Task: estimate the r2SCAN result for the Mössbauer hyperfine parameters of 197Au in CuAuSe₃S in #11.
Answer: quadrupole splitting ΔEQ of Au 2.40 mm/s, gold electric field gradient (Vzz) 22.6 ×10²¹ V/m² and EFG asymmetry parameter η at the Au site 0.10

Task: estimate the r2SCAN result for the 193Ir Mössbauer spectrum of Y2CoIrAl4 in Amm2.
Answer: quadrupole splitting ΔEQ of Ir 1.09 mm/s, iridium electric field gradient (Vzz) 7.04 ×10²¹ V/m² and EFG asymmetry parameter η at the Ir site 0.17

Task: estimate the r2SCAN result for the interface between Al₀.₈Si₀.₂O₁.₆ and silicon (remark: a learned potential made the glass; this method failed its lab check).
Answer: gate dielectric density 2.727 g cm⁻³ and electronic contribution to the insulator's dielectric constant 2.516

Q: What does r2SCAN+rVV10 give for a film of I4₁md tantalum phosphide (001) on R3̄ MgPdF₆(112̄0) (remark: this method failed a lab check: work of separation)?
A: The work of separation per unit area is 4.46 J m-2.